Computed values

| Formula | Space group | Method | Remark | Result |
|---|---|---|---|---|
| K2SSbScTe3 | Pm, #6 | SevenNet-0+D3(BJ) (machine-learned potential) | - | formation enthalpy -1.0 eV/atom |
| Heusler HfInPd2 | - | HISS | - | elastic tensor component C44 76.81 GPa; Hill-averaged Poisson ratio 0.363 |
| Au2CaGeS4 | I222, #23 | LAK | doubtful: it includes the strain energy of another functional's geometry | formation enthalpy -0.8 eV/atom |
| LaLiO2 (lanthanum lithium oxide) | P63/mmc, #194 | EV93 | - | mean high-frequency relative permittivity 3.369; mean long-wavelength refractive index 1.836; birefringence (n_e − n_o) -0.264 |